Ga1 N1, As–Zn complex (As(N)–Zn(Ga)), charge 0, spin 1/2, about Cs symmetry, nucleus: As with 3 Ga at 2.28 to 2.29 Å and 1 Zn at 2.37 Å, part of the defect and with the most spin by r2SCAN on HSE06 geometries (remark: the isotropic part lacks core polarization; in a test radical the isotropic part was over 25% off the all-electron value) => isotropic ⁷⁵As hyperfine coupling a 90.6 MHz, axial ⁷⁵As hyperfine coupling b (A∥ = a + 2b) 180 MHz
As1 Ga1, Mg–H complex (Mg(Ga)–Hᵢ), charge -1, spin 1/2, about Cs symmetry, nucleus: As with 4 Ga at 2.44 to 2.46 Å, 5.73 Å from the atom with the most spin by PBEsol on HSE06 geometries (remark: this charge is never the stable one; not fully relaxed; the isotropic part lacks core polarization; in a test radical the isotropic part was over 25% off the all-electron value) => isotropic ⁷⁵As hyperfine coupling a 197 MHz, axial ⁷⁵As hyperfine coupling b (A∥ = a + 2b) 12.9 MHz
Si, As–Se complex (As(Si)–Se(Si)), charge 0, spin 1/2, about C3v symmetry, nucleus: As with 3 Si at 2.38 Å, part of the defect, 4.05 Å from the atom with the most spin by HSE06 hybrid DFT (remark: probably depends on the cell's size; rough, as it's sensitive to the k-mesh; the isotropic part lacks core polarization; in a test radical the isotropic part was over 25% off the all-electron value) => isotropic ⁷⁵As hyperfine coupling a 69.6 MHz, axial ⁷⁵As hyperfine coupling b (A∥ = a + 2b) 0.60 MHz